Calculated properties

TiNb₂Ru₃ (P4/mmm, tetragonal) by PET-OMat-S (machine-learned potential) → incompressibility 219 GPa
InGa2Al2As5 (Cm) by DFT-PBEsol → incompressibility 67 GPa